{"compound": "amorphous HfO₂ with 6.7 OH/nm²", "system": "reaction Hf(NMe2)4 → HfC8H24N4(H)* (in which the surface's O-H bond parts, with what it took from the surface in brackets; Hf(NMe2)4 = tetrakis(dimethylamido)hafnium) at a full inhibitor layer of 1,2,4-triazole (bound by triazole + OH* → C2H2N3* + H2O; 4.2 per nm²), 1.19 nm² cell", "method": "ωB97M-V//r²SCAN+rVV10", "remark": "not checked against measurements; one patch of a glass that a learned potential made", "energy of the transition state with respect to the separated reactants [eV]": -0.89, "barrier height measured from the adsorbed state [eV]": 0.57, "inhibitor-induced shift in transition-state energy (inhibited minus uninhibited surface, each at its best site) [eV]": 1.75, "adsorbed-product state energy with respect to the isolated reactants [eV]": -2.28}
{"compound": "the reaction AlH2(N(CH3)2)* → AlH2* + N(CH3)2* on Al-terminated θ-CuAl2(001)", "method": "rev-vdW-DF2", "remark": "this method puts whole depositions too far uphill", "energy of reaction with all species adsorbed separately [eV]": 0.42}
{"compound": "stack of α-In2Se3-type Ga2Se3 (fourfold side down), α-In2Se3-type Ga2Se3 (fourfold side down) and α-In2Se3-type Ga2Se3 (fourfold side up) (bottom to top) in AbBcA BcCaB CbAaC stacking", "system": "sites lettered from the bottom, anions in capitals", "method": "LDA", "remark": "not checked against measurements; rough, as the gap is nearly or fully closed", "E_VBM − E_vac (top side) [eV]": -4.862, "CB edge position vs. top vacuum level [eV]": -4.797}
{"compound": "wurtzite GaN", "space_group": "P63mc", "system": "Fe on Ga's site next to a vacancy of N, charge 0, spin 2, about Cs symmetry, nucleus: N with 3 Ga at 1.91 to 1.94 Å and 1 Fe at 2.02 Å, 2.02 Å from the atom with the most spin, mean of 2 alike", "method": "PBEsol on HSE06 geometries", "isotropic hyperfine parameter A_iso of ¹⁴N [MHz]": 3.15, "¹⁴N dipolar HFCC A_dip (A∥ = A_iso + 2A_dip) [MHz]": 0.72, "¹⁴N nuclear quadrupole coupling constant [MHz]": -0.68, "spin density integrated over the atom's Voronoi cell [electrons]": 0.106}
{"compound": "single-silanol-terminated (101) surface of α-cristobalite SiO₂ with a hydroxyl density of 4.9 nm⁻²", "system": "etch step (*O)3Si(NH2) + HF(g) + H2O(g) → (*O)3SiF + H2O(g) + NH3(g) (HF replacing NH2, with H2O as the proton's relay), 1.63 nm² cell", "method": "transition-state theory on HSE06-D3(BJ)//r²SCAN+rVV10", "remark": "r2SCAN+rVV10 missed its lab check on barriers; the products lie above the transition state", "log₁₀ of the surface reaction rate constant k (s⁻¹) from the adsorbed state at 25 °C": 0.6, "log₁₀ of the surface reaction rate constant k (s⁻¹) from the adsorbed state at 250 °C": 5.1, "log₁₀ of the surface reaction rate constant k (s⁻¹) from the adsorbed state at 600 °C": 7.4}
{"compound": "thermal ALD of Ru on Ru(0001) using RuH₂(PF₃)₄ and H₂O", "system": "doses: 10 Pa for 2 s then 100 Pa for 10 s, with 5 s purges", "method": "a mean-field microkinetic model on rev-vdW-DF2 (worse than guessing on published processes)", "remark": "this model missed its lab check; unlimited, CVD-like growth from an endless supply of gas, with solid RuO2 favoured; not yet steady", "net growth per cycle of ruthenium at a deposition temperature of 300 °C [atoms/nm²]": 0.21}
{"compound": "In-Ga-Zn oxide (amorphous, 1:4:1 metal atomic ratio)", "system": "O atom (bonded to 1 In and 2 Ga; 3.02 Å from the defect) at an O vacancy holding one H (charge +1; as H on metal; the missing O was bonded to 1 In and 2 Ga; nearest metals Zn at 2.0 Å, In at 2.3 Å, Ga at 2.7 Å, Ga at 3.1 Å and Ga at 3.4 Å)", "method": "r2SCAN", "remark": "not checked against measurements; a learned potential made the glass; includes a lasting rearrangement of the glass; without the cell's charged background, about 0.2 eV higher per unit of positive charge; with the core hole its sign may differ", "initial-state oxygen 1s core-electron binding energy minus its mean value in the film without defects [eV]": 0.37, "initial-state O 1s core-level binding energy shift relative to the same atom in the defect-free structure [eV]": 0.13}
{"compound": "GaEt3 adsorbed on TiN(111), with a full layer of O in the places of the next N, and H on one O in three", "system": "coverage 1.08 per nm², intact", "method": "r²SCAN+rVV10", "remark": "an idealized termination", "total Bader charge summed over the adsorbate atoms, net of nuclear charge [e]": 0.01, "adsorption-induced work function change [eV]": 0.64}
{"compound": "AlN", "space_group": "P63mc", "system": "ordered alloy with B on 1 of 8 Al sites, wurtzite structure, neutral Al7BN8 cell of symmetry P3m1, in shear on (10-10) along [-12-10], other stresses relaxed", "method": "r2SCAN", "strain normal to the shear plane at 12.6% shear strain [%]": 1.3}
{"compound": "wurtzite GaN with 16.7% Sc on the cation sublattice", "system": "(0001) film at -2% biaxial strain, one quasi-random Ga40Sc8N48 cell, uniform polarization reversal through the layered hexagonal structure", "method": "LDA", "remark": "not checked against measurements", "polarization switching barrier [meV per formula unit]": 565.8, "ΔE(reversed − initial), same dopant site occupancy [meV per formula unit]": 0.5}
{"compound": "4H-SiC", "system": "defect pair of a B atom occupying a Si lattice site and a F atom occupying a C lattice site, 4H polytype, charge +2, on the Si site with 4 C at 1.88 to 1.89 Å and the C site with 4 Si at 1.88 to 1.90 Å", "method": "r2SCAN", "mean QTAIM charge q(Si) of 3 atoms 3.8 Å from the centre of the defect [e]": 2.72, "mean QTAIM charge q(C) of 2 atoms 3.8 Å from the centre of the defect [e]": -2.73, "mean QTAIM charge q(C) of 2 atoms 4.0 Å from the centre of the defect [e]": -2.73}
{"compound": "CdTe", "space_group": "F-43m", "system": "coherent twin boundary on (111), a rotation twin, with 10×10²⁰ free holes per cm³", "method": "HSE06 on r²SCAN geometries", "remark": "not checked against measurements; the cell has little or no gap", "fault energy per unit area [mJ/m²]": 5.3}
{"compound": "orthorhombic antipolar ZrO₂ (space group No. 61, Pbca) containing neodymium on 12.5% of its cation sites and charge-balancing oxygen vacancies on 3.12% of its O sites", "system": "stress-free, one quasi-random Zr28Nd4O62 cell", "method": "PBEsol", "remark": "not checked against measurements; the polar phase is strongly distorted", "E − E_Pca2_1 [meV per formula unit]": 6.6}
{"compound": "AlCl₃* → AlCl₂* + Cl* on Al/Rh-terminated RhAl(110)", "method": "rev-vdW-DF2", "remark": "this method puts whole depositions too far uphill", "energy of reaction with all species adsorbed separately [eV]": -0.16}
{"compound": "tetragonal BaTiO₃(001) film (space group P4mm) between two short-circuited SrO-terminated SrRuO₃(001) electrodes", "system": "17 cation planes thick, ending in TiO2, at -3% biaxial strain, cubic perovskite SrRuO3 strained to fit the film, abrupt single-domain model", "method": "TASK on r²SCAN+rVV10 geometries", "remark": "the same calculation in r2SCAN+rVV10 missed its lab check; sensitive to spin; carriers spilled into the film in r2SCAN+rVV10, so barriers and fields reflect a pinned band edge, not the interface; includes any change in the interface's bonding", "change in electron barrier height on polarisation reversal (pointing away from the electrode minus towards it) [eV]": 1.61}
{"compound": "CoCp(CO)2 adsorbed on bare amorphous InGaZnO4", "system": "coverage 0.86 per nm², intact", "method": "r²SCAN+rVV10", "remark": "one small patch, and a learned potential made the glass; a bond of the surface opens", "surface preparation energy (distortion to the adsorption geometry) [eV]": 3.86, "E(adsorbate in adsorbed geometry) − E(relaxed free adsorbate) [eV]": 2.12, "adsorbate-slab interaction energy, excluding deformation energies [eV]": -8.40, "dispersion component of the adsorption energy from the nonlocal correlation functional [eV]": -0.63}